PBEsol gives a (11-20)-oriented PtNiO3 surface (No. 148) (10.3 Å thick layer) (remark: not the ground state) a magnetic moment of 0.30 μB/atom.
HSE06+D3(BJ) gives CrTe2I (No. 12) a magnetic moment of 0.75 μB/atom.
HSE06 predicts that a (001)-oriented VSi2O6 surface (No. 15) (7.5 Å thick layer) has a magnetic moment of 0.11 μB/atom.
PBEsol predicts that a (010)-oriented Al5NiCo2Ru2 surface (No. 38) (8.1 Å thick layer) has a magnetic moment of 0.05 μB/atom.
LDA+U gives the (001) surface of K2PuCl6 (C2/m) (12.0 Å film) a magnetic moment of 0.44 μB/atom.
LDA gives Pu2ZnPd3 (R-3m) a magnetic moment of 1.89 μB/atom.
BLYP predicts that CsMoO3 (P21/m) has a magnetic moment of 0.20 μB/atom.
vdW-DF2 predicts that RuCo4Ni (Amm2) has a magnetic moment of 1.02 μB/atom.
r²SCAN+rVV10 predicts that a 2D form of SnVHfS6 (No. 8) (1 layer thick) has a magnetic moment of 0.11 μB/atom.
BLYP gives a (100)-oriented CoIr2Ru surface (No. 139) (3.7 Å thick layer) a magnetic moment of 0.49 μB/atom.
PBEsol gives a (010)-oriented CrTiHf2C4 surface (No. 12) (6.3 Å thick layer) a magnetic moment of 0.00 μB/atom.
r2SCAN gives a (001)-oriented orthorhombic EuI2 surface (No. 61) (8.1 Å thick layer) a magnetic moment of 2.33 μB/atom.
HSE06 gives a (11-20)-oriented NiPd3Co2 surface (No. 156) (7.9 Å thick layer) a magnetic moment of 0.99 μB/atom.
SOGGA gives NiIn2Co5 (No. 8) a magnetic moment of 1.04 μB/atom.
HSE06 gives the (110) surface of ZrNb4Mn5 (P4/mmm) (4.3 Å film) a magnetic moment of 0.93 μB/atom.
LDA gives VCoBa2O6 (No. 225) (remark: doubtful: the run may have ended in a false, metastable or unconverged electronic or spin state) a magnetic moment of 0.19 μB/atom.
PBEsol gives a (10-10)-oriented Co3Y2Ge surface (No. 194) (13.4 Å thick layer) a magnetic moment of 0.09 μB/atom.
EV93 gives a (100)-oriented perovskite VLaO3 surface (No. 62) (11.0 Å thick layer) (remark: not the ground state) a magnetic moment of 0.40 μB/atom.
r2SCAN gives a (010)-oriented CrLiGe2O6 surface (No. 15) (8.5 Å thick layer) a magnetic moment of 0.30 μB/atom.
vdW-DF-C09 gives Pt2Ni (I41/amd) a magnetic moment of 0.41 μB/atom.
r2SCAN predicts that a (001)-oriented film of Ni2Co (t ≈ 10 Å, outermost Ni atoms replaced with Pt) has a magnetic moment of 1.11 μB/atom.
HISS predicts that Al3NiMn2 (No. 123) has a magnetic moment of 1.14 μB/atom.
HISS gives a (010)-oriented film of Zn2AuPd6 (approximately 11 Å in thickness, {001}-oriented in the parent tetragonal frame, nickel in place of the outermost palladium) a magnetic moment of 0.33 μB/atom.
PBEsol gives Rb2OsCl4Br2 (I4/mmm) a magnetic moment of 0.22 μB/atom.